Simulation summary

* rhombohedral KLuS2 (R-3m): r²SCAN+rVV10 static k value 10.6